Compound & Space group & Theory & Average volume per atom [Å3/atom] \\
\hline
LaPdGa & C2/m, #12 & SevenNet-l3i5 (machine-learned potential) & 22.5 \\